Computed values

- NaFe₂Cl₇ [P2₁]: GGA-PBE formation energy from the elements -1.04 eV per atom
- Ag2IBr [Pmmm]: r²SCAN+rVV10 density 6.81 g cm⁻³, atomization energy per atom 2.66 eV per atom
- Sc₂Pt₂Sn [P3m1]: r²SCAN atomic volume 20.0 Å³ per atom
- Li2MnSiO4 [Pm]: r²SCAN+U density 3.13 g cm⁻³, energy relative to the most stable decomposition products 24 meV atom⁻¹
- FeF₄ [I4/mmm]: r²SCAN+U net spin moment 0.00 μB/atom
- MnFe₃Al₂ [C2/m]: r²SCAN maximum local magnetic moment 3.09 Bohr magnetons, saturation magnetisation μ_0M_s 1.56 T, absolute value of the spin polarization at E_F 43 %, energy advantage of parallel spin alignment over the best alternative arrangement 38 meV per magnetic atom
- Li3Fe2CrO6 [C2/m]: r²SCAN+U atomic volume 9.0 Å³ per atom
- WI2Cl4 [P-1]: HSEsol calculated direct band gap 0.75 eV, density 4.46 g cm⁻³, energy relative to the most stable decomposition products 72 meV atom⁻¹
- Fr₃Bi₂Cl₉ [R3m]: DD-RSH-CAM with spin-orbit coupling calculated DD-RSH-CAM E_g(min. direct) − E_g(fundamental) 0.36 eV
- spinel LiTi₂O₄: r²SCAN net spin moment 0.08 μB/atom
- SrCaZn₄N₄ [P3̄m1], temperature: 300, doping: 20: a relaxation time of 10 fs in r²SCAN with spin-orbit coupling (S²σ)_max for electron doping (CRTA, τ = 10 fs, T = 300 K) 1.5 μW/(cm K²), maximum p-type power factor at room temperature (τ = 10 fs) 8.0 μW/(cm K²)
- Ac2CoNpO7 [Imma]: r²SCAN atomic volume 15.1 Å³ per atom
- CsTlO₂ [R3̄m]: GGA-PBEsol thermal pressure coefficient at room temperature (PBEsol) 4.17 MPa/K
- Pb₅O₄Te [P2₁/m]: GGA-PBE net spin moment 0.00 μB/atom
- NpFeB₄ [Pbam]: r²SCAN density 9.57 g cm⁻³, energy relative to the most stable decomposition products -15 meV atom⁻¹, atomization energy per atom 6.15 eV per atom, density of states at the Fermi level 0.30 per eV per atom
- Cs2LiInSb2 [Ibam]: GGA-PBE formation energy from the elements -0.51 eV per atom
- KBO₂ [R3̄c]: r²SCAN density 2.40 g cm⁻³, energy relative to the most stable decomposition products -49 meV atom⁻¹, atomization energy per atom 5.65 eV per atom; vs expt.: density 2.3 g/cm³ (298 K)
- ZrTiNi₆ [R3̄m]: r²SCAN atomic volume 12.1 Å³ per atom
- Sc₂FeSi₂ [Immm]: r²SCAN compression modulus 111 GPa
- Ca₂NiH₅ [Pmn2₁]: r²SCAN maximum local magnetic moment 0.59 Bohr magnetons, saturation magnetisation μ_0M_s 0.00 T, energy advantage of parallel spin alignment over the best alternative arrangement -38 meV per magnetic atom
- SrPt₂Cu₂Si₄ [P4₂mc], spin polarisation off: r²SCAN density 8.08 g cm⁻³, atomization energy per atom 4.80 eV per atom, density of states at the Fermi level 0.32 per eV per atom
- Ba₂CaUO₆ [Fm3̄m]: r²SCAN+U atomic volume 16.5 Å³ per atom
- Ca₆Ni₂₃ [Fm3̄m], double counting: fixed, kelvin: 600: PBEsol+DMFT at 600 K with a fixed double counting magnetic-ion contribution to the states at the poorer edge of the DMFT gap (0 if there is no gap or a wide band sets it) 0.0 %
- ZnMoCl₄ [C2/m]: r²SCAN+U+rVV10 atomic volume 24.9 Å³ per atom